First-principles data

BiSbSe3 (Cm, No. 8)
functional: N12
remark: doubtful: it includes the strain energy of another functional's geometry
mixing energy relative to Bi2Se3 and Sb2Se3 in the P-3m1 structure: -2.496 meV atom⁻¹

Bi4Sb2Se9 (C2/m, No. 12)
functional: rev-vdW-DF2
mixing energy relative to Bi2Se3 and Sb2Se3 in the P-3m1 structure: -1.317 meV atom⁻¹